DFT results

low-cristobalite SiO₂(101) carrying 4.9 single silanol (≡Si–OH) sites per nm², etch step (*O)ZrF3 + H2O(g) → *OH + ZrF3(OH)(g) (H2O breaking the last Zr-O back bond; once the site has reacted with 2 HF; Zr in place of the reacting Si atom; the site also has a dative bond to *OH), simulation box with 1.63 nm² in-plane area
functional: RPBE//r2SCAN+rVV10
remark: not checked against measurements
adsorption energy before reaction (negative if bound): -0.47 eV
reaction energy (from the separated reactants to the separated products): 0.37 eV
reaction energy (from the separated reactants to the separated products, at the best site found): 0.34 eV
reaction energy (from the separated reactants to the adsorbed products, before desorption): 0.04 eV
desorption energy of the gaseous product: 0.33 eV